r2SCAN+rVV10 predicts that a lone zirconium adatom on monolayer MoTe2 has a shortest distance to an Te atom at the transition state of the lowest-barrier hop of 2.87 Å, a perpendicular height at the transition state for the most favourable hop, referenced to the clean surface's highest atom of 2.20 Å, a Bader charge at the transition state of the lowest-barrier hop of 0.65 e and a size of the adatom's Hirshfeld spin moment at the activated state of the easiest hop of 2.69 μB.